Calculated properties

When a perfect crystal of CsCl-type RhAl (pulled normal to (111) at 0 K with the lateral lattice held and no shear, in its smallest cell, which allows no slip, tension positive) is calculated with r²SCAN, the normal stress σ at a strain of 18% is 29.6 GPa, the normal stress σ at a strain of 21% is 30.7 GPa, the normal stress σ at a strain of 24% is 31.1 GPa, the normal stress σ at a strain of 27% is 31.2 GPa, the normal stress σ at a strain of 27.75% is 31.2 GPa and the normal stress σ at a strain of 28.5% is 31.2 GPa.